Simulation summary

According to r2SCAN+rVV10, LaGaO3 in Imma, orthorhombic has a magnetization M of 0.00 Bohr magnetons per atom.